DFT results

crystal & space group & case & method & result \\
\hline
trigonal HgScRbBr₆ & P312 & neutral vacant Br site (VBr), 27-atom cell & HSE06 & theoretical widest gap near the Fermi level 1.692 eV; theoretical gap between filled and empty levels 0.879 eV; net spin moment of the cell 1 μB; largest spin moment on one atom 0.409 μB \\
tetragonal Cs₂TeI₄ & I4/mmm & neutral vacant I site (VI), 28-atom cell & GGA-PBEsol & theoretical widest gap near the Fermi level 0.461 eV; theoretical gap between filled and empty levels 0.461 eV \\